Computed values

CuFe2VS4 [#111] by r²SCAN → net moment 0.00 μB per atom